O4-LiCoO2 (P63mc), element: Co / PBEsol+U+V (U and V by linear response) / largest moment of an atom by PBEsol+U+V 0.00 μB
double perovskite MoMgBa2O6, element: Mo / PBEsol+U+V (U and V by linear response) / largest moment of an atom by PBEsol+U+V 0.00 μB